DFT results

We ran r2SCAN+rVV10 on W10S19 [Pmc2_1, #26] and found that its volume per atom is 18.3 A^3/atom. We ran r²SCAN on ScGe2 [Cmcm, #63] and found that its volume per atom is 18.4 A^3/atom. We ran rev-vdW-DF2 on Y4C2Se [R-3m, #166] and found that its energy barrier for interlayer sliding is 8.72 meV/Å^2 and its barrier height for layer gliding (at the higher-barrier gap where there are two) is 8.72 meV/Å^2. When EuAg15CdIn15Se16S16 [P1] is calculated with HSE06, the theoretical energy band gap is 1.08 eV. We ran r²SCAN on Fe3Pd [Pm-3n] and found that its maximum on-site magnetic moment is 3.03 μB, its magnetisation μ0M is 2.04 T, its absolute DOS spin polarization at EF is 60 % and its FM stabilisation energy against the most favourable competing order is 250 meV per magnetic atom. We ran r²SCAN on the (031) face of Au7Hf2Y [Pmmn, #59] and found that its γ_surf is 1.27 J/m2. When V2Pb2O7 [C2/m, #12] is calculated with r²SCAN, the net magnetization is 0.00 μ_B/atom. We ran r²SCAN on MgLa2Si2 [P4/mbm, #127] and found that its volume per atom is 25.5 A^3/atom. When Bi2Mg6O9 [P-3] is calculated with DD-RSH-CAM with spin-orbit coupling, the theoretical energy band gap is 5.10 eV. We ran r²SCAN on Ni3In2Al2 [I4/mmm] and found that its formation energy from the elements is -0.36 eV per atom. When Zr3Co4Si4 [Immm] is calculated with r²SCAN, the volume per atom is 14.1 A^3/atom. When Ba2Zr2Al7 [P-3m1] is calculated with r²SCAN, the net magnetization is 0.00 μ_B/atom.